Calculations on Cr diffusion by exchange with a vacancy in tungsten (W) (Pm-3n) (W-site substitutional–vacancy pair, vacancy also on the W site) with optB86b-vdW on r²SCAN geometries (remark: not checked against measurements) yield a migration barrier (along [100]) of 2.60 eV, a upper bound on the migration barrier (in all three dimensions) of 2.63 eV, a top of the highest hop in which the guest moves (above the lowest guest-vacancy pair) of 2.60 eV and a solute-vacancy binding energy (positive if they attract) of -0.03 eV.

With RPBE, we obtain for diffusion of the pair of substitutional W and a vacancy on Al sites along the Σ3 (112)[1-10] symmetric tilt grain boundary in L12 Al3Sc (remark: not checked against measurements) a migration barrier (along [1-10]) of 2.17 eV, a migration barrier (along [11-1]) of 2.46 eV, a migration barrier in the easiest direction minus the bulk's of -0.01 eV and a migration barrier in the easiest direction minus the bulk's, plus the segregation energy of -0.99 eV.

With r2SCAN, we obtain for diffusion of the Si self-interstitial along the coincidence interface of C54 TiSi2(001) with Ti-terminated TiN(111) (4.2° twist, 7:19 matching of 2D unit cells, -3.1% and -3.6% strain on the TiN side, axes a, b, c in order of increasing length) (remark: this method missed its lab check; an idealized interface; the host has moments that may be an artifact; not relaxed in its magnetic state; may depend on the cell's width; the interface was relaxed in a higher electronic state) a migration barrier (along [110]) of 1.23 eV, a migration barrier (in the plane, perpendicular to [110]) of 1.23 eV, a migration barrier in the easiest direction minus the bulk's of 1.16 eV and a migration barrier in the easiest direction minus the bulk's, plus the segregation energy of -1.21 eV.

With optB86b-vdW on r²SCAN geometries, we obtain for migration of the Re interstitial in Ta5N6 (P63/mcm) (remark: not checked against measurements; a lower path may be missing; may be a little too low, as the path may rely on the cell's periodic images) a migration barrier (within the (001) plane) of 3.73 eV, a upper bound on the migration barrier (in all three dimensions) of 5.37 eV and a solution energy at the highest saddle (against bulk Re) of 7.90 eV.

With PBEsol, we obtain for diffusion of the interstitial C along the (101)[010] symmetric tilt grain boundary in θ-CuAl2 (remark: not checked against measurements; a lower structure of the clean boundary exists) a migration barrier (along [010]) of 1.84 eV, a migration barrier (along [-101]) of 1.84 eV, a migration barrier in the easiest direction minus the bulk's of 1.12 eV and a migration barrier in the easiest direction minus the bulk's, plus the segregation energy of 0.50 eV.

Calculations on Hf diffusion by exchange with a vacancy in niobium disilicide (NbSi2) (P6222) (Nb-site substitutional–vacancy pair, vacancy also on the Nb site) with RPBE on r²SCAN geometries (remark: not checked against measurements; an upper bound; activation energies built on it missed their lab check) yield a migration barrier (along [001]) of 4.68 eV, a upper bound on the migration barrier (in all three dimensions) of 4.91 eV and a top of the highest hop in which the guest moves (above the lowest guest-vacancy pair) of 3.98 eV.

Calculations on Bi migration by the vacancy mechanism in Ta2N (P-31m) (on Ta's site, paired with a vacancy of Ta) with optB86b-vdW on r²SCAN geometries (remark: not checked against measurements; activation energies built on it missed their lab check) yield a migration barrier (within the (001) plane) of 4.35 eV, a upper bound on the migration barrier (in all three dimensions) of 4.99 eV and a top of the highest hop in which the guest moves (above the lowest guest-vacancy pair) of 4.20 eV.

Calculations on Fe migration by the interstitial mechanism in α-quartz GeO2 (P3121) (path: the lowest for long-range travel along one line, charge +2) with r2SCAN (remark: not checked against measurements) yield a migration barrier of 0.11 eV.

Calculations on diffusion of the pair of substitutional Ti and a vacancy on Rh sites along the Σ3 (112)[1-10] symmetric tilt grain boundary in CsCl-type RhAl with r2SCAN (remark: not checked against measurements; a path might leave an antisite behind; not relaxed in its magnetic state) yield a migration barrier (along [11-1]) of 3.78 eV, a migration barrier in the easiest direction minus the bulk's of -0.61 eV and a migration barrier in the easiest direction minus the bulk's, plus the segregation energy of -1.57 eV.

With RPBE on r²SCAN geometries, we obtain for Ir migration by the vacancy mechanism in HfN (Fm-3m) (on N's site, paired with a vacancy of N) (remark: not checked against measurements; activation energies built on it missed their lab check) a migration barrier (in all three dimensions) of 2.95 eV and a top of the highest hop in which the guest moves (above the lowest guest-vacancy pair) of 2.69 eV.

Calculations on V_Sc-mediated Al_Sc diffusion in cubic scandium oxide (path: the lowest for long-range travel, charge -3) with r2SCAN (remark: the pair may not be bound; not checked against measurements) yield a migration barrier of 2.09 eV.

Calculations on Ge diffusion by exchange with a vacancy in pentatitanium trisilicide (Ti5Si3) (P63/mcm) (starting from Ge_Ti + V_Ti, lowest-energy pair with Ge moved to the Si site) with PBEsol on r²SCAN geometries (remark: not checked against measurements; an upper bound; activation energies built on it missed their lab check) yield a migration barrier (along [001]) of 2.49 eV and a upper bound on the migration barrier (in all three dimensions) of 2.74 eV.